Task: estimate the r²SCAN ΔSCF on r²SCAN+rVV10 geometries result for a surface Zr atom (bonded to 6 O, and to Cl of the adsorbate; 1.4 Å below the adsorbate-free surface's top heavy atom; one of 3 alike) beside intact adsorbed Si2Cl6 on bare m-ZrO₂(1̄11) surface (coverage = 0.75/nm2) (remark: its lab check passed, but had no case like this; its calibration, in a metal, may not carry over; at best metastable, as a reacted form is lower; less sure for a transition metal in a compound).
Answer: Zr 3d5/2 binding energy (referenced to the vacuum level of the adsorbate-free surface, calibrated to one measured line) 186.80 eV